Computed values

Crystal  Space group  System  Method  Remark  Substitution energy [eV]
WC-type HfS  P-6m2  Br substituting for S, 1 in 18  DFT-PBEsol  -  2.96
Mg5Zn  #155  Hg replacing Zn, 1 in 8  DFT (LDA)  doubtful: it includes the strain energy of another functional's geometry  -0.80
gahnite (ZnAl2O4)  -  Zr replacing Zn, 1 in 8  AM05  doubtful: it includes the strain energy of another functional's geometry  2.01
InGaZnO4  #160  Nb replacing Zn, 1 in 4  DFT-PBEsol  doubtful  0.57
Ag2HgSnSTe3  #8  Ge replacing Sn, 1 in 4  DFT-r2SCAN  -  0.41
LaCuO3  #167  Zn replacing Cu, 1 in 8  DFT-HSE06  doubtful: it includes the strain energy of another functional's geometry  -1.79
Pb2Sn2S3Se  #6  Al replacing Sn (next to 4 S and 2 Se), 1 in 8  DFT-PBEsol  -  -0.23
MgTi2C  #160  N replacing C, 1 in 7  SevenNet-l3i5 (machine-learned potential)  -  -1.54
MgC2  #136  Nb replacing Mg, 1 in 16  MACE-MPA-0 (machine-learned potential)  -  1.02
wurtzite ZnTe  -  P replacing Te, 1 in 18  DFT-HSE06  doubtful: it includes the strain energy of another functional's geometry  1.75
IrSF  -  Pb replacing Ir in a sheet, 1 in 12  DFT-r2SCAN  -  -0.21
Sc2Sb2S3Se3  #160  Cl replacing S (site 1 of 3), 1 in 12  r2SCAN+rVV10  -  0.03
MnGaGe  #129  Fe replacing Mn, 1 in 8  DFT-HSE06  doubtful: it includes the strain energy of another functional's geometry  -0.05
LuAlO3  #74  Pb replacing Al, 1 in 8  BEEF-vdW  doubtful: it includes the strain energy of another functional's geometry  9.06
Cs2K2OsO4  #12  In replacing Os, 1 in 4  PET-OMat-S (machine-learned potential)  -  -0.13
chalcopyrite CdSiP2  -  Sb replacing Si, 1 in 8  PET-OMat-S (machine-learned potential)  -  1.76
Ba6Ni5O15  #155  Pt replacing Ni (site 2 of 3), 1 in 5  DFT-HSE06  doubtful: it includes the strain energy of another functional's geometry  0.52
Sn2Ge9Si5  #8  Ga replacing Ge (site 2 of 9), 1 in 27  DFT (LDA)  -  0.09
Mg2VI6  #2  Cl replacing I (next to 3 Mg), 1 in 24  r2SCAN+D3(BJ)  -  -0.93
Sn3Pt2S8Se2  #156  P replacing S (site 5 of 8), 1 in 24  DFT-r2SCAN  doubtful: it includes the strain energy of another functional's geometry  0.88
CdHg4Te5  #8  In replacing Hg (site 2 of 2), 1 in 12  DFT-PBEsol  doubtful  0.09
Hf3TiSe4Te4  P3m1  P substituting for Se (site 3 of 4), 1 in 12  rVV10  -  1.19
Ca2Ni3GaSi4  #21  Ag replacing Ni (4-fold site), 1 in 9  PET-OMat-S (machine-learned potential)  -  0.70
Ga5AlP5As  #156  Si replacing P (site 1 of 5), 1 in 15  PBEsol+D3  doubtful: it includes the strain energy of another functional's geometry  1.64